First-principles data

trigonal Al1 As6 Ga5 (space group No. 156), +2.4% equibiaxial strain in (0001) by LDA+SOC (remark: doubtful: the gap is so narrow that the bands may be crossed or inverted) -> calculated band gap 0.02 eV
HfTa2NbC4 (space group Cmmm), +3% uniaxial strain along [100], other dimensions held by LDA -> calculated band gap 0.00 eV
monoclinic Ge1 S3 Sn4 Te2 (space group No. 8), ε_[010] = +3%, uniaxial by LDA -> calculated band gap 0.00 eV
Se2 Ti1, two-dimensional crystal by AM05 -> calculated band gap 0.00 eV
3C-BaRuO3 by revPBE -> calculated band gap 0.00 eV
Bi2MnFeO6 (space group R3), -1.5% biaxial strain in the (0001) plane by LDA -> calculated band gap 0.00 eV
FeNbO4 (space group Cmmm) by PBE+rVV10L -> calculated band gap 0.34 eV [measured: FeNbO4 (phase not stated): band gap 2.05 eV (indirect, photoelectrolysis quantum efficiency)]
orthorhombic B1 C2 N1 (space group No. 25), ε_[010] = +4.5%, uniaxial by r²SCAN -> calculated band gap 1.50 eV [measured: unstrained B1 C2 N1 (phase not stated): band gap 2.0 eV]
trigonal Al1 As2 Ga2 Sb1 (space group No. 156) by HSEsol -> calculated band gap 0.43 eV
tetragonal S3 W1 (space group No. 130), pressure: 6 GPa by HSE06 -> calculated band gap 0.00 eV
orthorhombic Ge1 Li4 O4 (space group No. 63) by PBE0@PBE -> calculated band gap 6.86 eV
monoclinic Mo3 Nb1 S7 Se1 (space group No. 6), biaxially strained by +3% in the (001) plane, cell otherwise fixed by r²SCAN+D3(BJ) -> calculated band gap 0.00 eV
orthorhombic La1 Nb1 O6 Sr2 (space group No. 25) by HSE06@PBE -> calculated band gap 3.97 eV
orthorhombic perovskite KNbO3, initial space group Amm2 by AM05 -> calculated band gap 2.17 eV
tetragonal B3 P4 Sb1 (space group No. 115), lattice parameters set to B3AlP4 values by HSE06 -> calculated band gap 0.00 eV
trigonal Ce2 O6 Sn1 (space group No. 164) by r²SCAN+rVV10 -> calculated band gap 1.76 eV
orthorhombic Hf1 Si4 Ta3 (space group No. 51), pressure: 6 GPa by LDA -> calculated band gap 0.00 eV
SnGeTe2 (space group Cm) by HSE03 (remark: doubtful: the step to a band edge, which was taken from another method's bands, may not hold here) -> calculated band gap 0.39 eV
SrCaMoWO8 (space group I-4), +3% biaxial strain in the (001) plane, other dimensions held by HSE06@PBE -> calculated band gap 5.57 eV
monoclinic Ba1 O8 P2 Sn1 (space group No. 12), ε_[001] = +0.8%, uniaxial by PBE -> calculated band gap 3.34 eV [measured: unstrained Ba1 O8 P2 Sn1 (C2/m): optical gap 3.65 eV (UV absorption edge, UV-Vis absorption)]
hexagonal Bi2 Br2 Nb1 Sb1 (space group No. 187) by PBE+D3(BJ) -> calculated band gap 0.00 eV
monoclinic O8 Ti3 Zr1 (space group No. 10) by GW (G0W0@PBE) -> calculated band gap 3.32 eV
trigonal Ga1 In3 Se2 Te2 (space group No. 156) by HSE03 -> calculated band gap 0.67 eV
hexagonal Nb1 Ti9 (space group No. 187) by r²SCAN -> calculated band gap 0.00 eV [measured: Nb0.1Ti0.9 (alloy): band gap 0 eV (a metal, no gap)]